First-principles data

[RPBE//rev-vdW-DF2] H-transfer step from adsorbed CH₃C(N)CH₂O to the Cu(111) surface, CH₃C(N)CH₂O* → CH₃C(N)CHO* + H*: activation barrier from the adsorbed reactant = 1.07 eV
[RPBE//rev-vdW-DF2] reaction Ti(CH3CH(CH3)O)3* → Ti(CH3CH(CH3)O)2* + CH3CH(CH3)O* on Al-terminated γ-TiAl(110) (remark: may include the slab's own magnetism; the program warned about an electronic state): activation barrier from the adsorbed reactant = 0.94 eV
[RPBE//rev-vdW-DF2] transfer of the cyclic CCHCHCHCH ligand from adsorbed Mo(cyclo[CCHCHCHCH])(CH₂CHCH₂)(CO)₂ to the Mo(111) surface, giving Mo(CH₂CHCH₂)(CO)₂* and cyclo[CCHCHCHCH]* (remark: the saddle has no imaginary mode on a rigid slab; the barrier may be far too high, as the path may not begin at the reactant's lowest pose): activation barrier from the adsorbed reactant = 0.58 eV
[rev-vdW-DF2] RuCl(CO)(a) → Ru(CO)(a) + Cl(a) on the (110) face of CsCl-prototype RuSi terminated by both Ru and Si (remark: this method missed its lab check): activation barrier from the adsorbed reactant = 0.89 eV
[r2SCAN+rVV10//rev-vdW-DF2] the reaction WO(OH)Cl2* → WO2Cl2* + H* on W(110) (remark: the same calculation in rev-vdW-DF2 missed its lab check): activation barrier from the adsorbed reactant = 0.60 eV
[RPBE//rev-vdW-DF2] surface reaction Ir(CH₂CHCH₂)_ads → Ir(CH₂CHCH)_ads + H_ads on IrAl(110), Al/Ir termination: activation barrier from the adsorbed reactant = 0.93 eV
[r2SCAN+rVV10//rev-vdW-DF2] H-transfer step from adsorbed CH₃CCHC to the Co(0001) surface, CH₃CCHC* → CH₂CCHC* + H* (remark: the same calculation in rev-vdW-DF2 missed its lab check): activation barrier from the adsorbed reactant = 0.57 eV
[rev-vdW-DF2] surface reaction CH₃CC_ads → CH₂CC_ads + H_ads on NiAl(110), Al/Ni termination (remark: this method missed its lab check): activation barrier from the adsorbed reactant = 1.32 eV
[RPBE//rev-vdW-DF2] reaction cyclo[CCHCHCHCHCH]* → CHCHCHCHCHC* on Si-terminated C49-TiSi2(021) (axes a < c < b): activation barrier from the adsorbed reactant = 1.67 eV
[r2SCAN+rVV10//rev-vdW-DF2] the reaction CH3C(CH2)C(C)CH2* → CH2C(C)C(CH2)CH2* + H* on Ru(10-15) (remark: the same calculation in rev-vdW-DF2 missed its lab check): activation barrier from the adsorbed reactant = 0.72 eV
[optB88-vdW//rev-vdW-DF2] surface reaction H₂O(ads) → OH(ads) + H(ads) on the Mo/N-terminated (001) plane of β-Mo₂N (remark: the same calculation in rev-vdW-DF2 missed its lab check): activation barrier from the adsorbed reactant = 0.57 eV, energy of the transition state relative to the gas-phase reactant = -0.26 eV
[optB88-vdW//rev-vdW-DF2] the reaction CH3NHC* → CH3NC* + H* on Rh(111) (remark: the same calculation in rev-vdW-DF2 missed its lab check): activation barrier from the adsorbed reactant = 1.34 eV
[optB88-vdW//rev-vdW-DF2] cleavage of hydrogen from surface-bound SiH₂I, with SiHI and H both staying adsorbed, on TaSi₂(101̄2) terminated by silicon (remark: the same calculation in rev-vdW-DF2 missed its lab check): activation barrier from the adsorbed reactant = 0.24 eV
[rev-vdW-DF2] surface reaction CH₃CH₂CH₃_ads → CH₃CHCH₃_ads + H_ads on CoSi(100), Co/Si termination (remark: this method missed its lab check): activation barrier from the adsorbed reactant = 0.70 eV, energy of the transition state relative to the gas-phase reactant = 0.22 eV
[rev-vdW-DF2] reaction MoH(Cp)* → Mo(Cp)* + H* on Si-terminated hexagonal MoSi2(10-11) (remark: this method missed its lab check): activation barrier from the adsorbed reactant = 0.71 eV
[RPBE//rev-vdW-DF2] hydrogen transfer from adsorbed CH₂C to the Si-terminated HfSi(210) surface (b < c < a setting) to form adsorbed CHC: activation barrier from the adsorbed reactant = 1.21 eV
[r2SCAN+rVV10//rev-vdW-DF2] dissociation of adsorbed CHCHCC into adsorbed CCHCC and an adsorbed H atom on Si-terminated PtSi(011) (axes b < a < c) (remark: the same calculation in rev-vdW-DF2 missed its lab check): activation barrier from the adsorbed reactant = 1.91 eV
[rev-vdW-DF2] surface reaction Ti(NH₂)F₃_ads → Ti(NH₂)F₂_ads + F_ads on TiN(100), N/Ti termination (remark: this method missed its lab check): activation barrier from the adsorbed reactant = 1.89 eV
[r2SCAN+rVV10//rev-vdW-DF2] surface reaction CHC(O)O_ads → CO₂_ads + CH_ads over Ir(111) (remark: the same calculation in rev-vdW-DF2 missed its lab check): activation barrier from the adsorbed reactant = 0.59 eV
[RPBE//rev-vdW-DF2] CH₃CH₂CH(ads) → CH₃CH₂C(ads) + H(ads) on Al-terminated θ-phase CuAl₂(001) (remark: the surface itself rearranges): activation barrier from the adsorbed reactant = 1.37 eV
[RPBE//rev-vdW-DF2] the reaction CH2C* → CHC* + H* on Si-terminated MnP-type RhSi(011) (axes b < a < c): activation barrier from the adsorbed reactant = 1.29 eV
[optB88-vdW//rev-vdW-DF2] cleavage of bromine from surface-bound MoO₂Br₂, with MoO₂Br and Br both staying adsorbed, on Mo₃Si(110) terminated by silicon (remark: the same calculation in rev-vdW-DF2 missed its lab check; it probably has a faster way to split): activation barrier from the adsorbed reactant = 0.48 eV, energy of the transition state relative to the gas-phase reactant = -2.86 eV
[optB88-vdW//rev-vdW-DF2] surface reaction CHOH_ads → HCO_ads + H_ads on NiSi(111), Ni/Si termination (remark: the same calculation in rev-vdW-DF2 missed its lab check): activation barrier from the adsorbed reactant = 0.50 eV
[optB88-vdW//rev-vdW-DF2] cleavage of chlorine from surface-bound SiH₂Cl₂, with SiH₂Cl and Cl both staying adsorbed, on CoSi₂(111) terminated by silicon (remark: the same calculation in rev-vdW-DF2 missed its lab check): activation barrier from the adsorbed reactant = 0.88 eV, energy of the transition state relative to the gas-phase reactant = 0.43 eV
[optB88-vdW//rev-vdW-DF2] hydrogen transfer from adsorbed SiH₃N(CH₃)₂ to the Si-terminated TiSi(210) surface (b < c < a setting) to form adsorbed SiH₂N(CH₃)₂ (remark: the same calculation in rev-vdW-DF2 missed its lab check): activation barrier from the adsorbed reactant = 0.09 eV, energy of the transition state relative to the gas-phase reactant = -1.51 eV
[r2SCAN+rVV10//rev-vdW-DF2] the reaction CH2C(CH2)NC* → CH2CCH2* + CN* on Ni-terminated δ-Ni2Si(100) (axes b < a < c) (remark: the same calculation in rev-vdW-DF2 missed its lab check): activation barrier from the adsorbed reactant = 1.46 eV
[RPBE//rev-vdW-DF2] cyclo[CH₂CH₂CH₂CH₂CH₂CH₂]* → cyclo[CH₂CH₂CH₂CH₂CH₂CH]* + H* on Si-terminated tetragonal WSi₂(112) (remark: the reactant is unbound in this method, so this means little): activation barrier from the adsorbed reactant = 1.56 eV
[r2SCAN+rVV10//rev-vdW-DF2] cleavage of hydrogen from surface-bound CH₃NH₂, with CH₃NH and H both staying adsorbed, on Al₃Ti(110) terminated by aluminum (remark: the same calculation in rev-vdW-DF2 missed its lab check): activation barrier from the adsorbed reactant = 1.31 eV, energy of the transition state relative to the gas-phase reactant = 0.17 eV
[rev-vdW-DF2] reaction AlH(N(CH3)2)* → Al(N(CH3)2)* + H* on Al-terminated Al3Ta(110) (remark: this method missed its lab check; the top lies below the separated reactants or products): activation barrier from the adsorbed reactant = 0.74 eV
[rev-vdW-DF2] cleavage of iodine from surface-bound SiIN(CH₃)₂, with SiN(CH₃)₂ and I both staying adsorbed, on NbSi₂(101̄2) terminated by silicon (remark: this method missed its lab check): activation barrier from the adsorbed reactant = 0.46 eV
[r2SCAN+rVV10//rev-vdW-DF2] reaction Co(iPr-amd)* → Co* + iPr-amd* on Al/Co-terminated CoAl(110), iPr-amd: N,N'-diisopropylacetamidinate (remark: the same calculation in rev-vdW-DF2 missed its lab check; the energy of spin polarization is rev-vdW-DF2's; the program warned about an electronic state; the slab's lower magnetic state isn't used): activation barrier from the adsorbed reactant = 0.70 eV
[r2SCAN+rVV10//rev-vdW-DF2] the reaction Al(C2H5)F2* → Al(C2H5)F* + F* on Al/Rh-terminated RhAl(110) (remark: the same calculation in rev-vdW-DF2 missed its lab check): activation barrier from the adsorbed reactant = 0.71 eV, energy of the transition state relative to the gas-phase reactant = -1.49 eV